Simulation summary

compound, symmetry, case, functional, remark, mean density of states in a window of roughly ±0.2 eV centred on E_F [states/eV per atom]
Nb3Ru4Al, P4/mmm, "(110) surface, 8.7 Å film", DFT-PBEsol, doubtful, 0.630